We ran r²SCAN, from the optical spectrum on Zr₃P (space group P4₂/n, No. 86) and found that its plasma energy of the free electrons is 1.54 eV.
We ran PBEsol, from the optical spectrum on half-Heusler SnCuMg (wavelength: 633, thickness: 10) and found that its plasma energy of the free electrons is 7.06 eV.
We ran r²SCAN, from the optical spectrum on IrFe₃ (space group Fm3̄m, No. 225) and found that its plasma energy of the free electrons is 5.56 eV.
We ran r²SCAN, from the optical spectrum on WNi4 (space group I4/m) and found that its plasma energy of the free electrons is 3.29 eV.
We ran r²SCAN, from the optical spectrum on Ga₃PtSc₄ (space group Pmm2, No. 25) and found that its plasma energy of the free electrons is 3.10 eV.
When IrTi₃O (space group Cmcm, No. 63) is calculated with r²SCAN, from the optical spectrum, the plasma energy of the free electrons is 3.27 eV.
We ran r²SCAN, from the optical spectrum on YGe2 (space group Cmmm) and found that its plasma energy of the free electrons is 3.67 eV.
We ran PBEsol, from the optical spectrum on Ni₃Ta₂Si (space group P6₃/mmc, No. 194) (wavelength: 633, thickness: 10) and found that its plasma energy of the free electrons is 2.97 eV.
We ran r²SCAN, from the optical spectrum on AlFe₂Er (space group P6₃/mmc, No. 194) and found that its plasma energy of the free electrons is 1.72 eV.
We ran r²SCAN, from the optical spectrum on CoWB (space group Pnma, No. 62) and found that its plasma energy of the free electrons is 1.95 eV.
We ran r²SCAN, from the optical spectrum on AlNi₆Si (space group P4/mmm, No. 123) and found that its plasma energy of the free electrons is 2.91 eV.
We ran r²SCAN, from the optical spectrum on ordered Ta₀.₅Nb₁.₅GaC (space group P3m1, No. 156) and found that its plasma energy of the free electrons is 4.63 eV.
We ran r²SCAN, from the optical spectrum on ordered Hf₀.₇₅Zr₂.₂₅O (space group R32, No. 155) and found that its plasma energy of the free electrons is 1.67 eV.
We ran PBEsol, from the optical spectrum on Bi₂SnSr₂ (space group Immm, No. 71) (wavelength: 1550, thickness: 10) and found that its plasma energy of the free electrons is 4.06 eV.
We ran r²SCAN, from the optical spectrum on Pd₂SbTe (space group P6̄m2, No. 187) and found that its plasma energy of the free electrons is 5.53 eV.
When Er₄Sb₃Te (space group Pmmm, No. 47) is calculated with r²SCAN+D4, from the optical spectrum, the plasma energy of the free electrons is 3.67 eV.
We ran r²SCAN, from the optical spectrum on La5IrIn2 (space group Pbam) and found that its plasma energy of the free electrons is 2.08 eV.
We ran r²SCAN+rVV10, from the optical spectrum on Hf4CO (space group R-3m) and found that its plasma energy of the free electrons is 3.59 eV.
We ran r²SCAN, from the optical spectrum on TiTe₅ (space group Cmcm, No. 63) and found that its plasma energy of the free electrons is 2.29 eV.
We ran r²SCAN, from the optical spectrum on W₃TiN₄ (space group Pm3̄m, No. 221) and found that its plasma energy of the free electrons is 8.58 eV.
We ran r²SCAN, from the optical spectrum on CoThC₂ (space group Amm2, No. 38) and found that its plasma energy of the free electrons is 3.02 eV.
We ran r²SCAN, from the optical spectrum on GaPt₂Mg₄Ge (space group P4/mmm, No. 123) and found that its plasma energy of the free electrons is 7.18 eV.
We ran r²SCAN, from the optical spectrum on Sc₄BiTe₃ (space group I4/mmm, No. 139) and found that its plasma energy of the free electrons is 4.12 eV.
We ran r²SCAN, from the optical spectrum on SnK₂Sb (space group Pbcm, No. 57) (wavelength: 633, thickness: 10) and found that its plasma energy of the free electrons is 2.19 eV.